Computed values

Q: What does PET-MAD-S 1.6 (machine-learned potential) give for Rb2Ge2PAs (space group P3m1)?
A: The B0 is 36 GPa.

Q: What does MACE-MPA-0 (machine-learned potential) give for SrAgSn (space group P-6m2)?
A: The B0 is 37 GPa.